DFT results

We ran r²SCAN on Li2GeWN4 in Pmn21, #31 and found that its cell volume per atom is 11.7 Å³ per atom. We ran r2SCAN+D4 on NbVO5 in Pmn21, #31 and found that its net magnetization is 0.00 μ_B/atom. When ordered Mg0.75Zn0.25O in Pm-3m, #221 is calculated with HSE06, the net magnetization is 0.00 μ_B/atom. We ran DD-r2SCANH with spin-orbit coupling on KNbCl6 in F-43m, #216 and found that its calculated energy band gap is 4.49 eV. We ran r2SCAN+rVV10 on Th2ReN3 in Immm, #71 and found that its cell volume per atom is 14.9 Å³ per atom. When Cs2ZrSeCl4 in Immm, #71 is calculated with r²SCAN, the cell volume per atom is 38.6 Å³ per atom. We ran r2SCAN+rVV10 on orthorhombic Li3AlF6 and found that its lowest optical phonon frequency at Γ is 86 cm^-1 and its top of the phonon spectrum at Γ with the LO–TO correction applied is 743 cm^-1. When CaPd2Be2 in I4/mmm, #139 is calculated with r²SCAN, the net magnetization is 0.00 μ_B/atom. We ran GGA-PBEsol on ThPb in Fm-3m, #225 and found that its ρ is 11.13 g/cm³ and its electronic density of states at the Fermi level N(E_F) is 0.35 per eV per atom. When ThPb (tetragonal, related to α-ThSi2, I41/amd) is measured, the density is 12.51 g/cm³ (X-ray density, X-ray powder diffraction). When NaLaRhH6 in Pmmm is calculated with GGA-PBEsol, the ρ is 4.75 g/cm³ and the electronic density of states at the Fermi level N(E_F) is 0.07 per eV per atom. We ran r2SCAN, with a core hole on Cu3Ta7O19 in P63/m, #176 (element: O) and found that its average O 1s binding energy (core-hole method) is 529.86 eV and its ΔE_B of O 1s (max − min over sites) is 0.55 eV. When NaHfReH6 in F-43m is calculated with r2SCAN+rVV10, the net magnetization is 0.00 μ_B/atom.